When wadeite-type Rb2ZrSi3O9 is calculated with HSE, the calculated band gap is 6.66 eV.
When Rh3GaAl2 [P4/mmm, tetragonal] is calculated with r²SCAN, the closest Rh–Al contact distance is 2.58 Å and the closest Rh–Ga contact distance is 2.59 Å.